DFT results

## AlGaInP₃ in P3m1, No. 156, Cd_{In} defect, 1 in 4
DFT-PBEsol results
remark: doubtful
net spin moment of the cell: 0.000 μB
largest spin moment on one atom: 0.000 μB

## AlGaP₂ in P3m1, No. 156, Al_{P}⁰ defect (site 4 of 6), 36-atom cell
DFT-PBE results
remark: doubtful
net spin moment of the cell: 0.050 μB

## tetragonal lead titanate, Ga_{Pb} defect, 1 in 6
DFT-PBEsol results
remark: doubtful
net spin moment of the cell: 0.998 μB
largest spin moment on one atom: 0.367 μB

## Al₂In₄As₅Sb in Cm, No. 8, V_{As}⁰ defect (site 4 of 5), 36-atom cell
revPBE results
remark: doubtful
net spin moment of the cell: 0.205 μB
largest spin moment on one atom: 0.036 μB

## WSe2, neutral W-on-Se antisite in a sheet, 36-atom cell
DFT-HSE06 results
net spin moment of the cell: 2 μB
largest spin moment on one atom: 1.536 μB

## Al₃YO₆ in C2/m, No. 12, V_{Al}⁰ defect (5-fold site), 30-atom cell
DFT-PBEsol results
net spin moment of the cell: 3 μB
largest spin moment on one atom: 0.637 μB

## Mo₃WS₈ in Pmm2, No. 25, V_{Mo}⁰ defect (site 1 of 3), 24-atom cell
PBE+D3(BJ) results
remark: doubtful: the moment doesn't fit the electron count, so bands are partly filled on this k-mesh
net spin moment of the cell: 1.813 μB
largest spin moment on one atom: 0.237 μB

## Hf₃S₅Se, As_{S} defect (site 1 of 2) in a sheet, 20% As
DFT-PBE results
remark: doubtful
net spin moment of the cell: 0.356 μB
largest spin moment on one atom: 0.073 μB

## Ga₃InSe₃S in P3m1, No. 156, Pb_{In} defect, 1 in 4
vdW-DF results
remark: doubtful: the moment doesn't fit the electron count, so bands are partly filled on this k-mesh
net spin moment of the cell: 0.556 μB
largest spin moment on one atom: 0.144 μB

## Li2NiW2O8 in P-1, neutral O vacancy (next to 2 Li, 1 Ni and 1 W), 26-atom cell
DFT-PBE results
remark: doubtful: the moment doesn't fit the electron count, so bands are partly filled on this k-mesh
net spin moment of the cell: 2.846 μB
largest spin moment on one atom: 1.335 μB

## TiNi₄SiO₈ in F4̄3m, No. 216, Sb_{Ni} defect, 1 in 8
DFT-r2SCAN results
net spin moment of the cell: 13 μB
largest spin moment on one atom: 1.626 μB

## In₆TeSe₃S₂, P_{S} defect in a sheet, 1 in 6
DFT-PBEsol results
net spin moment of the cell: 1 μB
largest spin moment on one atom: 0.242 μB

## ZrHf₃O₈ in Pmm2, No. 25, N_{O} defect (site 3 of 6), 12.5% N
DFT-r2SCAN results
remark: doubtful
net spin moment of the cell: 1 μB
largest spin moment on one atom: 0.512 μB

## ZnMg₃O₄ in R3̄m, No. 166, H_{O} defect (next to 3 Mg and 3 Zn), 1 in 16
HSEsol results
remark: doubtful
net spin moment of the cell: 0.500 μB
largest spin moment on one atom: 0.041 μB

## SnSi₄C₅ in P3m1, No. 156, Cᵢ⁰ defect, 30-atom cell
PBE+D3 results
net spin moment of the cell: 2 μB
largest spin moment on one atom: 0.578 μB

## B₂NAs in P4̄m2, No. 115, V_{N}⁰ defect, 32-atom cell
DFT-PBE results
remark: doubtful: the moment doesn't fit the electron count, so bands are partly filled on this k-mesh
net spin moment of the cell: 0.874 μB
largest spin moment on one atom: 0.080 μB